Simulation summary

Formula  Case  Functional  Remark  Impurity segregation energy from substitutional solution in bulk tungsten, energetically most favourable site (negative if bound) [eV]
Mo at the Σ3 (111)[1-10] symmetric tilt grain boundary in bcc W  one solute atom per 0.70 nm²  RPBE  the same calculation in r2SCAN missed its lab check  -0.11